Computed values

## InGaZnO$_{4}$ in the amorphous phase, O atom (bonded to 1 In and 2 Ga; 3.12 Å from the defect) at an O vacancy holding two H (charge +2; as one H on metal and a hydroxyl; the missing O was bonded to 3 In and 1 Ga; nearest metals In at 2.1 Å, In at 2.2 Å, Ga at 2.3 Å, In at 2.4 Å and Ga at 3.4 Å)
HSE06 on r²SCAN geometries results
remark: such values missed their lab check; a learned potential made the glass
electric quadrupole coupling constant C_Q of the O-17 nucleus: 3.30 MHz